First-principles data

1. wurtzite-stannite Ag2HgSe4Sn, Ag on the Hg site, in the growth environment that most promotes this defect: r²SCAN+rVV10 with HSE06 band edges formation energy in the 0 charge state with the Fermi level at the valence band maximum 0.52 eV, formation energy in the -1 charge state with the Fermi level at the valence band maximum 0.58 eV
2. O8Pt3Zn [R-3m, No. 166]: r²SCAN+rVV10 monolayer work function 7.37 eV, net moment μ_net of the free-standing layer 2 μB per formula unit, layer thickness d (between outermost atomic centres) 1.94 angstrom, single-layer strain on separation from the parent crystal -0.4 %, interlayer distance in the bulk crystal 4.16 angstrom, min. interlayer contact length 2.89 angstrom
3. CMgN2 [P6_3/mmc, No. 194], vacant Mg site: r²SCAN with HSE06 band edges (remark: further charges may be stable) ε(2-/1-) − E_v 1.70 eV, E_c − ε(2-/1-) 3.27 eV
4. Ga2Te5 [Cmc2_1, No. 36], vacant Te site, Wyckoff position 4a (0, 0.14, 0.57): HSE (remark: further charges may be stable) ε(0/2+) − E_v 0.10 eV, E_c − ε(0/2+) 1.14 eV, ε(1-/0) − E_v 1.07 eV, E_c − ε(1-/0) 0.17 eV, ε(2-/1-) − E_v 1.24 eV, E_c − ε(2-/1-) 0.00 eV
5. Ag2Ca3Zn(100) slab [P4/mmm, No. 123], a half-occupied layer of Ag2Zn termination above 3 Ca: r²SCAN out-of-plane displacement of outer silver atoms (positive away from the slab centre) -0.22 angstrom, out-of-plane displacement of outer zinc atoms (positive away from the slab centre) -0.34 angstrom
6. SmTl3(100) slab [Pm-3m, No. 221], 2 Tl termination above SmTl and, on the other side, SmTl termination above 2 Tl: r²SCAN average surface energy of the two slab faces 0.73 J m-2, average of the principal surface stresses (mean of both faces, tension positive) 1.5 N/m
7. Sn0.939Si0.061Se2 [P-3m1, No. 164], randomly substituted solid solution: r²SCAN+rVV10 E_f -0.43 eV per atom
8. BHO4Zn2(10-2) slab [P2_1, No. 4], ZnO termination above Zn: r²SCAN γ_surf 0.58 J m-2
9. HfZrO4 [Pc], Hf vacancy, an ordered alloy: HSE (remark: the host may rearrange around v_Hf(-1); v_Hf can rearrange into a lower defect) net spin magnetic moment m_s at defect charge -1 1 Bohr magnetons
10. In2OSc6 [Fm-3m, No. 225], Sb as a dilute alloying solute: r²SCAN (remark: it replaces In; with a chemical potential of -1.53 eV for the replaced atom) dissolution energy from the elemental solute -2.13 eV
11. KO4PSr(101) slab [Pnma, No. 62], 2 O termination above K, from the bulk band edges: r²SCAN ionization potential (IP) 5.78 eV
12. Ruddlesden–Popper Ba3O7Sn2, vacant O site, 2b (0, 0, 0.5): HSE (remark: further charges may be stable) ε(1+/2+) − E_v 2.66 eV, E_c − ε(1+/2+) 0.88 eV, ε(0/1+) − E_v 2.69 eV, E_c − ε(0/1+) 0.85 eV
13. AgBaFS [P4/nmm, No. 129], La atom occupying a Ba lattice site, in the growth environment that most promotes this defect: r²SCAN with HSE06 band edges (remark: further charges may be stable) ΔH_f (E_F = E_VBM + E_g/2) 0.38 eV
14. InO9V3(100) slab [C2/c, No. 15], a half-occupied layer of In termination above O, from the bulk band edges: HSE ionization potential (IP) 9.16 eV
15. ordered Ba0.75Sr0.25S(111) slab [P4/mmm, No. 123], BaS termination above BaS and SrS, from the bulk band edges: HSE ionization potential (IP) 4.97 eV
16. Pt4Si2Sr3(001) slab [C2/m, No. 12], Pt termination above SrSi: r²SCAN γ_surf 0.88 J m-2
17. cubic O3SrTi [Pm-3m, No. 221], vacant Ti site, in the growth environment that most promotes this defect: r²SCAN with HSE06 band edges (remark: The perfect crystal gains by a distortion that a defect or a carrier set off in another calculation, so it is probably unstable at 0 K, and these numbers are for the undistorted form) ΔH_f (E_F = E_VBM + E_g/2) 2.93 eV
18. 2H-NbSe2, Ir as a dilute alloying solute: r²SCAN+rVV10 (remark: it replaces Nb; with a chemical potential of -2.67 eV for the replaced atom) dissolution energy from the elemental solute -1.00 eV
19. Al6F21NaRb2 [C2, No. 5], H interstitial, in the growth environment that most promotes this defect: r²SCAN with HSE06 band edges (remark: By its imaginary polar vibration the perfect crystal would distort at 0 K, and these numbers are for the undistorted form) ΔH_f (E_F = E_VBM + E_g/2) 1.29 eV
20. CdMg5O6 [C2/m, No. 12]: r²SCAN with HSE06 band edges p-type doping limit above the VBM 0.17 eV, n-type Fermi-level limit below the conduction band edge 1.32 eV
21. arsenopyrite-type RhSb2(001) slab, Sb termination above Sb and Rh: r²SCAN isotropic surface stress f (tensile positive) -0.2 N/m
22. ordered Mg0.5Zn0.5Se [R3m, No. 160], vacant Mg site: r²SCAN+rVV10 with HSE06 band edges zero-phonon line (ZPL) for electron capture at q = -1 1.16 eV, relaxation energy E_rel (electron capture, initial charge -1) 0.45 eV, mean energy of the phonons coupled to electron capture by a center of charge -1 26 meV, lower bound on the electron–phonon coupling strength (Huang–Rhys S) for electron capture at defect charge -1 17.6, configuration-coordinate crossing-point barrier for electron capture by the -1 charge state 0.27 eV, emission peak energy for radiative electron capture in charge state -1 0.70 eV
23. PPdTe [Pbcn, No. 60]: r²SCAN+rVV10 energy of exfoliation 27.7 meV Å⁻², layer exfoliation energy (ΔE_exf) 87 meV atom⁻¹, monolayer ionization potential 5.41 eV
24. Pd2MnIn [Fm-3m], neutral In vacancy, In-rich: r²SCAN unrelaxed defect formation energy 2.58 eV, Δμ_tot 0.7 Bohr magnetons